Simulation summary

PBE predicts that MnFe2CoNi8 (space group P4mm) has a density of 8.579 g/cm³, a mean distance to the nearest neighbour of 2.499 Å, a lattice constant a of 3.541 Å, a lattice constant c of 10.73 Å and a mean distance from the Co site to its 12 nearest neighbours of 2.508 Å.